Relaxed structures from a DFT study of these cases:
- an O vacancy with added 2 H near the interface of amorphous HfO2 on amorphous InGa3Zn2O8
- an O vacancy near the interface of amorphous HfO2 on amorphous InGa3Zn2O8

They can include metastable forms and reference structures, such as a clean host or a free molecule. Learned potentials proposed many of the starting structures, and made any amorphous part.

A periodic cell (Ga30Hf40In10O160Zn20), relaxed in r2SCAN:
260
Lattice="11 0 0 0 11 0 0 0 25.96" pbc="T T T"
Ga 0.947 4.894 0.189
O 0.687 1.423 0.457
Ga 1.9 9.354 0.544
O 4.442 10.943 0.636
O 4.615 5.735 0.746
O 0.679 8.002 0.799
O 3.534 8.444 0.9
Zn 4.896 1.848 0.964
In 9.755 2.425 1.041
O 10.356 5.83 0.963
O 7.752 9.949 1.34
O 1.929 5.577 1.66
O 7.296 5.834 1.722
Zn 7.354 0.832 1.759
Zn 7.2 7.941 1.784
In 9.839 9.837 1.852
O 1.07 10.364 1.891
O 3.268 1.959 2.106
O 6.323 2.594 2.124
Zn 5.823 4.541 2.073
Ga 4.623 9.765 2.089
Ga 1.472 1.325 2.183
Ga 0.565 6.788 2.3
O 9.169 7.776 2.321
Zn 2.766 3.838 2.374
In 3.555 6.798 2.432
O 9.405 0.878 2.488
O 8.977 3.663 2.521
O 0.897 3.153 2.58
Ga 9.01 5.529 2.559
O 5.384 8.091 2.794
O 5.842 0.053 3.023
O 1.737 7.866 3.238
O 4.237 4.762 3.299
O 3.394 10.141 3.411
Zn 7.667 2.817 3.639
O 10.694 5.755 3.581
Zn 4.102 0.984 3.692
Ga 1.52 9.711 3.677
O 1.217 0.737 4.038
O 10.368 9.641 3.983
Ga 0.425 4.126 4.111
O 8.264 6.008 4.292
In 10.132 0.778 4.549
In 9.162 7.913 4.486
Ga 6.8 10.632 4.519
O 3.733 6.929 4.646
Ga 5.61 7.852 4.661
O 7.223 8.871 4.671
O 8.066 0.952 4.984
O 10.374 2.913 5.045
O 6.657 3.543 5.044
O 1.915 4.69 5.136
Ga 3.75 5.052 5.102
O 3.677 1.937 5.238
O 1.742 9.49 5.549
Ga 7.318 5.136 5.582
O 5.983 6.383 5.676
Ga 2.873 8.098 5.787
O 5.895 0.193 6.017
In 1.966 1.054 6.056
Zn 5.159 2.744 6.118
O 4.65 8.688 6.251
O 9.872 7.789 6.424
O 10.802 0.224 6.588
Zn 0.151 9.219 6.691
Ga 7.503 1.024 6.845
O 4.34 4.46 6.752
Ga 10.506 3.176 6.876
Zn 1.615 5.293 7.034
O 10.72 4.975 7.094
O 2.14 7.273 7.225
Ga 4.771 10.312 7.169
O 1.16 2.497 7.315
O 8.069 5.116 7.284
Zn 5.596 7.152 7.369
Ga 9.502 6.319 7.47
O 3.087 10.991 7.511
O 9.106 2.189 7.629
O 6.343 2.251 7.59
O 8.302 10.61 7.81
Ga 9.919 0.448 8.284
O 7.137 7.613 8.382
O 0.449 9.678 8.645
In 7.67 3.526 8.718
Ga 4.226 4.499 8.697
O 5.757 10.37 8.695
O 2.384 4.946 8.777
O 4.465 6.588 8.853
Ga 2.805 7.387 8.98
Ga 7.4 9.34 8.955
Zn 1.815 2.672 9.112
Ga 2.168 10.45 9.055
O 9.921 6.827 9.187
Zn 5.433 1.365 9.252
O 3.889 2.71 9.291
O 5.977 4.579 9.56
O 3.349 9.133 9.586
Ga 10.806 8.403 9.916
O 9.836 0.829 10.096
O 1.862 0.881 10.115
O 7.146 1.915 10.096
O 1.391 7.113 10.069
O 0.49 3.579 10.201
In 6.207 6.631 10.159
O 8.922 9.134 10.195
O 8.646 4.126 10.541
Ga 1.406 5.202 10.488
Ga 9.381 5.819 10.629
O 6.287 8.803 10.675
Ga 4.691 9.815 10.812
O 4.771 0.625 10.955
Ga 8.296 0.912 11.152
Zn 0.392 0.32 11.286
In 3.536 2.237 11.435
O 2.908 4.418 11.368
O 7.984 6.709 11.376
O 0.484 9.353 11.422
Zn 6.783 3.281 11.548
O 10.895 5.692 11.637
Ga 7.896 8.769 11.736
In 10.23 3.276 11.89
O 5.27 6.489 12.04
O 7.704 10.584 12.3
Ga 4.16 5.126 12.442
O 4.192 9.33 12.529
O 7.999 2.11 12.62
O 5.165 3.509 12.588
O 10.815 1.437 12.682
Ga 0.939 8.352 12.852
O 2.648 1.231 13.03
O 1.975 6.792 12.994
Zn 5.494 8.087 13.205
O 0.897 3.832 13.315
Zn 7.763 6.058 13.292
O 9.281 4.694 13.421
O 7.467 8.055 13.435
O 10.373 7.669 13.595
Zn 3.263 10.498 13.69
Hf 0.213 5.676 13.762
Hf 7.273 0.723 14.111
Hf 1.185 2.046 14.187
O 4.071 5.315 14.314
O 1.882 8.95 14.353
Zn 9.014 8.573 14.613
O 7.03 4.793 14.725
O 5.422 1.841 14.815
Hf 3.057 7.134 14.774
O 8.765 10.55 14.894
Hf 5.308 3.857 14.963
O 4.926 7.904 15.047
O 10.427 2.617 15.211
O 1.65 5.784 15.306
O 6.067 10.445 15.268
O 0.564 0.332 15.373
O 8.043 2.017 15.42
Hf 8.923 3.988 15.39
O 2.519 2.791 15.584
O 10.165 5.64 15.596
O 3.141 10.723 15.634
Hf 9.721 0.915 16.063
O 8.021 7.845 16.199
Hf 4.735 0.625 16.339
Hf 1.358 9.687 16.308
Hf 6.213 8.757 16.449
O 2.614 7.82 16.673
O 10.91 8.068 16.698
O 5.464 4.022 16.969
Hf 0.626 6.131 16.973
O 0.222 3.967 17.203
O 8.408 4.402 17.34
Hf 2.038 3.146 17.429
O 10.276 10.393 17.501
O 5.494 7.233 17.637
O 6.155 1.233 17.709
O 4.907 9.844 17.709
Hf 9.178 8.522 17.816
O 9.496 1.845 17.906
O 3.654 1.853 17.924
Hf 6.865 5.692 17.878
O 2.341 5.061 18.027
O 7.522 9.72 17.959
O 2.226 10.073 18.037
Hf 3.635 8.211 18.438
O 1.127 1.673 18.59
O 8.239 6.9 18.738
Hf 5.41 2.86 18.79
Hf 10.033 3.67 18.785
O 10.771 5.828 18.868
O 1.694 7.659 19.139
Hf 10.261 0.489 19.23
Hf 6.625 0.047 19.324
Hf 2.787 0.499 19.401
O 6.087 4.835 19.411
O 10.152 8.471 19.618
O 3.873 6.571 19.734
O 7.053 2.183 19.855
Hf 1.819 5.743 19.914
O 4.782 0.984 20.041
O 8.776 4.577 20.057
O 3.471 9.519 20.128
O 0.798 3.935 20.2
O 8.539 10.863 20.172
O 0.875 10.822 20.3
O 4.278 3.465 20.405
Hf 9.513 6.483 20.428
O 9.935 2.171 20.458
Hf 0.954 8.817 20.632
O 6.29 9.787 20.986
O 2.456 1.674 21.157
Hf 4.767 5.362 21.162
Hf 7.773 3.316 21.347
O 0.425 6.796 21.334
O 8.169 7.682 21.372
Hf 0.648 2.396 21.513
O 2.694 5.58 21.744
Hf 8.231 9.636 21.849
Hf 4.489 9.069 21.875
Hf 4.326 2.044 21.991
O 6.675 4.912 21.956
O 10.365 9.472 22.014
O 5.391 7.193 22.051
O 2.383 8.441 22.154
O 9.157 5.539 22.361
O 6.336 2.179 22.512
O 4.307 10.991 22.529
O 4.306 3.991 22.893
Hf 7.308 6.652 22.931
O 8.804 2.802 23.013
O 0.574 3.525 23.14
Hf 1.723 6.77 23.09
O 0.497 0.979 23.256
O 7.333 8.69 23.524
O 8.765 10.776 23.53
Hf 10.763 10.191 23.805
Hf 9.717 4.419 23.929
O 0.433 8.23 24.012
O 4.358 8.94 24.037
O 3.253 1.751 24.055
Hf 7.201 2.177 24.41
O 3.21 6.351 24.4
O 0.397 5.812 24.516
O 5.899 5.935 24.48
Hf 4.008 10.885 24.555
O 6.156 0.307 24.652
Hf 1.35 2.2 24.684
O 8.64 6.444 24.657
Hf 4.235 4.469 24.783
O 1.98 10.355 24.975
O 8.136 3.875 25.154
Hf 7.575 9.964 25.169
O 5.517 2.994 25.392
Hf 10.279 7.376 25.422
Hf 4.737 7.454 25.353
O 10.771 3.52 25.545
O 2.425 3.841 25.539
O 9.687 9.412 25.548
Zn 7.303 5.471 25.82
O 8.283 1.214 25.89
O 6.42 8.338 25.947
